| compound | space group | system | method | remark | result |
|---|---|---|---|---|---|
| tetragonal yttrium oxide fluoride | No. 129 | vanadium dopant on an yttrium site | DD-RSH-CAM | - | (-/2-) thermodynamic transition level below the conduction band edge 1.01 eV |
| cubic double perovskite barium magnesium tungstate | - | oxygen vacancy defect | DD-RSH-CAM | further charges may be stable | (+/0) thermodynamic transition level below the conduction band edge 1.17 eV |